Simulation summary

r2SCAN+rVV10 predicts that Nb cluster with 5 atoms on Ta(110) (most stable configuration found, no reaction with the surface) (remark: this method missed its lab check) has an energy gain per atom on clustering of isolated adatoms (positive if clustering is favorable) of 0.56 eV, a binding energy of one atom to the rest of the adsorbed cluster, relative to an isolated adatom (positive if bound) of 0.76 eV, an E/atom above the bulk metal of 0.39 eV, a cluster binding energy per atom with respect to atoms in vacuum (> 0 if bound) of 6.37 eV and a binding energy relative to separate adsorbed clusters of 3 and 2 atoms (positive if bound) of 0.99 eV.

r2SCAN+rVV10 predicts that a 2-atom Bi cluster on bare rutile TiO2(110) (lowest form found, unreacted with the surface) (remark: this method missed its lab check; depends on the slab's thickness) has an energy gain per atom on clustering of isolated adatoms (positive if clustering is favorable) of 0.73 eV, a binding energy of one atom to the rest of the adsorbed cluster, relative to an isolated adatom (positive if bound) of 1.46 eV and a cluster binding energy per atom with respect to atoms in vacuum (> 0 if bound) of 1.67 eV.

GGA-PBEsol predicts that a 5-atom Sn cluster on the bare RuO₂(110) surface (most stable configuration found, no reaction with the surface) (remark: the same calculation in r2SCAN+rVV10 missed its lab check; the slab's magnetism may be an artefact) has an energy gain per atom on clustering of isolated adatoms (positive if clustering is favorable) of -0.02 eV, a binding energy of one atom to the rest of the adsorbed cluster, relative to an isolated adatom (positive if bound) of 0.06 eV and a binding energy relative to separate adsorbed clusters of 3 and 2 atoms (positive if bound) of -0.01 eV.

HSE06+D3(BJ)//r2SCAN+rVV10 predicts that a cluster of 2 Ru atoms on α-cristobalite SiO₂(101) terminated by 2.4 OSi(CH3)3 and 2.4 OH groups per square nanometer (most stable configuration found, no reaction with the surface) (remark: the same calculation in r2SCAN+rVV10 missed its lab check; may include a change of the surface itself; an atom lies within the surface; rests on an intact structure that is metastable against reacting with the surface; the flat form isn't level) has an energy gain per atom on clustering of isolated adatoms (positive if clustering is favorable) of 0.90 eV, a binding energy of one atom to the rest of the adsorbed cluster, relative to an isolated adatom (positive if bound) of 1.81 eV and a cluster binding energy per atom with respect to atoms in vacuum (> 0 if bound) of 1.64 eV.

GGA-PBEsol predicts that a 2-atom Nb nanocluster on the Si(100)-(2×1) surface whose dimer atoms are each terminated by one H (lowest-energy configuration found, surface reaction allowed) (remark: the same calculation in r2SCAN+rVV10 missed its lab check; an atom lies within the surface; the lowest form lies wholly beneath the top layer; it reacts with the surface, and a lower structure may well be missing) has an energy gain per atom on clustering of isolated adatoms (positive if clustering is favorable) of 0.53 eV and an E/atom above the bulk metal of 1.78 eV.

GGA-PBEsol predicts that zinc cluster (n = 6) on a graphene support (most stable configuration found, no reaction with the surface) (remark: the same calculation in r2SCAN+rVV10 missed its lab check; a larger cell may hold a lower, longer shape) has an energy gain per atom on clustering of isolated adatoms (positive if clustering is favorable) of 0.37 eV, a binding energy of one atom to the rest of the adsorbed cluster, relative to an isolated adatom (positive if bound) of 0.43 eV, an E/atom above the bulk metal of 1.16 eV, a cluster binding energy per atom with respect to atoms in vacuum (> 0 if bound) of 0.42 eV, a binding energy relative to separate adsorbed clusters of 4 and 2 atoms (positive if bound) of 0.63 eV and a binding energy relative to separate adsorbed clusters of 3 and 3 atoms (positive if bound) of 1.10 eV.

r2SCAN+rVV10 gives a 2-atom W cluster on the hydroxylated m-HfO₂ (-111) surface, with terminal and bridging OH coverages of 2.3 and 2.3 nm⁻² (most stable configuration found, no reaction with the surface) (remark: this method missed its lab check; rests on an intact structure that is metastable against reacting with the surface) an energy gain per atom on clustering of isolated adatoms (positive if clustering is favorable) of 1.32 eV, a binding energy of one atom to the rest of the adsorbed cluster, relative to an isolated adatom (positive if bound) of 2.64 eV, an E/atom above the bulk metal of 4.66 eV and a cluster binding energy per atom with respect to atoms in vacuum (> 0 if bound) of 3.69 eV.

r2SCAN+rVV10 gives a 4-atom Cu cluster on TiN(111), with a full layer of F in the places of the next N (lowest form found, unreacted with the surface) (remark: this method missed its lab check; the intact adatom is only metastable; an idealized termination) an energy gain per atom on clustering of isolated adatoms (positive if clustering is favorable) of 1.67 eV and a binding energy of one atom to the rest of the adsorbed cluster, relative to an isolated adatom (positive if bound) of 2.29 eV.

GGA-PBEsol predicts that a 2-atom Nb cluster on Ir(111) (lowest form found, unreacted with the surface) (remark: the same calculation in r2SCAN+rVV10 missed its lab check) has an energy gain per atom on clustering of isolated adatoms (positive if clustering is favorable) of -0.24 eV, a binding energy of one atom to the rest of the adsorbed cluster, relative to an isolated adatom (positive if bound) of -0.49 eV and an E/atom above the bulk metal of 0.16 eV.

r2SCAN+rVV10 gives a 3-atom gold nucleus on the surface of monolayer MoTe₂ (most stable configuration found, no reaction with the surface) (remark: this method missed its lab check) an energy gain per atom on clustering of isolated adatoms (positive if clustering is favorable) of 0.79 eV, a binding energy of one atom to the rest of the adsorbed cluster, relative to an isolated adatom (positive if bound) of 1.05 eV, an E/atom above the bulk metal of 1.64 eV and a cluster binding energy per atom with respect to atoms in vacuum (> 0 if bound) of 2.18 eV.

GGA-PBEsol gives a 6-atom Re cluster on monolayer MoS2 (lowest form found, unreacted with the surface) (remark: the same calculation in r2SCAN+rVV10 missed its lab check; the intact adatom is only metastable) an energy gain per atom on clustering of isolated adatoms (positive if clustering is favorable) of 3.21 eV.

r2SCAN+rVV10 predicts that a 6-atom iron nucleus on the surface of monolayer MoSe₂ (most stable configuration found, no reaction with the surface) (remark: this method missed its lab check; rests on an intact structure that is metastable against reacting with the surface) has an energy gain per atom on clustering of isolated adatoms (positive if clustering is favorable) of 1.17 eV, a binding energy of one atom to the rest of the adsorbed cluster, relative to an isolated adatom (positive if bound) of 1.98 eV, an E/atom above the bulk metal of 2.05 eV, a cluster binding energy per atom with respect to atoms in vacuum (> 0 if bound) of 2.83 eV, a binding energy relative to separate adsorbed clusters of 4 and 2 atoms (positive if bound) of 3.33 eV and a binding energy relative to separate adsorbed clusters of 3 and 3 atoms (positive if bound) of 3.73 eV.

r2SCAN+rVV10 gives a 3-atom Nb cluster on bare TiC(100) (lowest form found, unreacted with the surface) (remark: this method missed its lab check; rests on an intact structure that is metastable against reacting with the surface) an energy gain per atom on clustering of isolated adatoms (positive if clustering is favorable) of 0.72 eV, a binding energy of one atom to the rest of the adsorbed cluster, relative to an isolated adatom (positive if bound) of 1.41 eV, an E/atom above the bulk metal of 1.49 eV and a cluster binding energy per atom with respect to atoms in vacuum (> 0 if bound) of 5.27 eV.

r2SCAN+rVV10 predicts that Ru_2/m-WO₃(001) (clean surface) (most stable configuration found, no reaction with the surface) (remark: this method missed its lab check; an atom lies within the surface) has an energy gain per atom on clustering of isolated adatoms (positive if clustering is favorable) of 0.34 eV, a binding energy of one atom to the rest of the adsorbed cluster, relative to an isolated adatom (positive if bound) of 0.67 eV, an E/atom above the bulk metal of 2.74 eV and a cluster binding energy per atom with respect to atoms in vacuum (> 0 if bound) of 3.93 eV.

RPBE gives 2-atom Fe nanocluster on bare Si-Co-Si-terminated CoSi₂(111) (most stable configuration found, no reaction with the surface) (remark: the same calculation in r2SCAN+rVV10 missed its lab check) an energy gain per atom on clustering of isolated adatoms (positive if clustering is favorable) of -0.77 eV, a binding energy of one atom to the rest of the adsorbed cluster, relative to an isolated adatom (positive if bound) of -1.53 eV, an E/atom above the bulk metal of 0.21 eV and a cluster binding energy per atom with respect to atoms in vacuum (> 0 if bound) of 4.06 eV.

r2SCAN+rVV10 gives a 2-atom Zn cluster on Al(111) (lowest form found, unreacted with the surface) (remark: this method missed its lab check) an energy gain per atom on clustering of isolated adatoms (positive if clustering is favorable) of 0.17 eV, a binding energy of one atom to the rest of the adsorbed cluster, relative to an isolated adatom (positive if bound) of 0.34 eV, an E/atom above the bulk metal of 0.56 eV and a cluster binding energy per atom with respect to atoms in vacuum (> 0 if bound) of 1.13 eV.

r2SCAN+rVV10 predicts that Co_3 on clean Ge(100)-p(2×2) with buckled dimers (lowest-energy configuration found, surface reaction allowed) (remark: this method missed its lab check; may include a change of the surface itself; an atom lies within the surface; includes the cost of raising sunken adatoms to the surface; it reacts with the surface, and a lower structure may well be missing) has an energy gain per atom on clustering of isolated adatoms (positive if clustering is favorable) of -0.20 eV.

GGA-PBEsol gives a 2-atom Sb cluster on bare WC(0001), ending in W (lowest form found, unreacted with the surface) (remark: the same calculation in r2SCAN+rVV10 missed its lab check) an energy gain per atom on clustering of isolated adatoms (positive if clustering is favorable) of 0.03 eV, a binding energy of one atom to the rest of the adsorbed cluster, relative to an isolated adatom (positive if bound) of 0.06 eV and a cluster binding energy per atom with respect to atoms in vacuum (> 0 if bound) of 4.84 eV.

r2SCAN+rVV10 gives a supported In_2 cluster on θ-TaN(0001) terminated by a complete NH layer at the next N positions (most stable configuration found, no reaction with the surface) (remark: this method missed its lab check; the program warned about an electronic state; the slab's magnetism may be an artefact; an idealized termination) an energy gain per atom on clustering of isolated adatoms (positive if clustering is favorable) of -0.15 eV, a binding energy of one atom to the rest of the adsorbed cluster, relative to an isolated adatom (positive if bound) of -0.30 eV and a cluster binding energy per atom with respect to atoms in vacuum (> 0 if bound) of 1.99 eV.